Calculations on Si0.5Ge0.5(100), with OH on each dimer's Si and H on its Ge, on alternate sides of the row, after replacing 1.6 OH per nm² by Cl (1.23 nm² cell) with r2SCAN+rVV10 (remark: from a provisional projection; one random arrangement of the alloy) yield a mean ICOHP of the intact back bonds to Ge, Si before the modification (surface Si bonded to 1 Cl of the added atoms) of -5.36 eV and a mean ICOHP of the intact back bonds to Ge, Si after the modification (surface Si bonded to 1 Cl of the added atoms) of -5.30 eV.